DFT results

formula; system; method; remark; result
indium zinc oxide (amorphous, 1 In per 3 Zn); Zn atom (bonded to 4 O at 1.88 to 2.10 Å), defect-free, quenched sample 3; r2SCAN with semicore states; "such values missed their lab check; a learned potential made the glass"; QCC C_Q for Zn-67 -25.3 MHz
amorphous-phase InGaZnO₄; "Zn atom (bonded to 4 O; 2.74 Å from the defect) at an O vacancy holding one H (charge -1; as H on metal; the missing O was bonded to 2 In and 2 Zn; nearest metals In at 2.0 Å, Zn at 2.0 Å, In at 2.5 Å, Zn at 2.8 Å and Ga at 3.6 Å)"; LAK on r2SCAN geometries; "such values missed their lab check; a learned potential made the glass; it may ionize in a larger cell; metals trap two of the electrons, and in HSE06 such forms are almost never as stable as charge +1"; QCC C_Q for Zn-67 26.7 MHz
amorphous InGaZnO_x (In/Ga/Zn molar ratio 1/1/2); Zn atom (bonded to 4 O at 1.93 to 2.11 Å) (the higher in coupling of 2 such), defect-free, quenched sample 4; r²SCAN; "such values missed their lab check; a learned potential made the glass; the sign means little, as η is near 1"; "QCC C_Q for Zn-67 18.3 MHz; electric field gradient asymmetry parameter 0.93"
amorphous InGaZnO_x (In/Ga/Zn molar ratio 5/1/6); "Zn atom (neighbours O at 1.93, 1.94 and 2.05 Å; H at 1.66 Å; nearest metal Zn at 2.92 Å; 1.66 Å from the defect) at interstitial H (charge -1; as H on metal; nearest metals Zn at 1.7 Å, In at 2.0 Å, In at 2.6 Å, Zn at 3.0 Å and Ga at 3.1 Å)"; LAK on r2SCAN geometries; "such values missed their lab check; a learned potential made the glass; usually not the lowest form at this charge"; "QCC C_Q for Zn-67 9.2 MHz; electric field gradient asymmetry parameter 0.52"
amorphous In-Zn oxide (In:Zn = 1:2); "Zn atom (bonded to 5 O; to 4 O without the defect; 2.59 Å from the defect) at interstitial H (charge -1; as a hydroxyl; nearest metals Zn at 2.3 Å, Zn at 2.6 Å, Zn at 2.6 Å, Zn at 2.6 Å and Zn at 2.7 Å)"; r²SCAN; "such values missed their lab check; a learned potential made the glass; it may ionize in a larger cell; metals trap two of the electrons, and in HSE06 such forms are almost never as stable as charge +1"; "QCC C_Q for Zn-67 -20.8 MHz; electric field gradient asymmetry parameter 0.67"
indium zinc oxide (amorphous, 1 In per 5 Zn); "Zn atom (bonded to 4 O; 3.90 Å from the defect) at an O vacancy holding two H (charge 0; as two H on metals; the missing O was bonded to 1 In and 3 Zn; nearest metals Zn at 2.0 Å, Zn at 2.1 Å, In at 2.4 Å, Zn at 2.6 Å and Zn at 2.6 Å)"; LAK on r2SCAN geometries; "such values missed their lab check; a learned potential made the glass"; QCC C_Q for Zn-67 19.0 MHz
amorphous InGaZnO_x (In/Ga/Zn molar ratio 2/1/1); Zn atom (bonded to 4 O at 1.88 to 2.06 Å) (the higher in coupling of 2 such), defect-free, quenched sample 3; r2SCAN with semicore states; "such values missed their lab check; a learned potential made the glass; the sign means little, as η is near 1"; QCC C_Q for Zn-67 -21.0 MHz
amorphous InGaZnO_x (In/Ga/Zn molar ratio 2/2/1); "Zn atom (bonded to 4 O; 2.50 Å from the defect) at interstitial H (charge -1; as a hydroxyl; nearest metals Ga at 2.3 Å, In at 2.4 Å, In at 2.4 Å, Zn at 2.5 Å and Ga at 2.5 Å)"; LAK on r2SCAN geometries; "such values missed their lab check; a learned potential made the glass; it may ionize in a larger cell; metals trap two of the electrons, and in HSE06 such forms are almost never as stable as charge +1"; QCC C_Q for Zn-67 31.2 MHz